Task: estimate the RPBE ΔSCF on r2SCAN+rVV10 geometries result for a surface Pd atom (bonded to H and 9 Pd; 0.1 Å above the adsorbate-free surface's top heavy atom; one of 2 alike) beside reacted SiHCl3 (split into Cl3Si (on Pd) and H (on Pd)) on clean Pd(111) (θ = 0.95 nm⁻²) (remark: its lab check passed, but had no case like this; other products may be lower).
Answer: Pd 3d5/2 BE (vs. E_F, one-point calibration to experiment) 335.06 eV and ΔE_B(Pd 3d5/2) relative to the substrate line -0.03 eV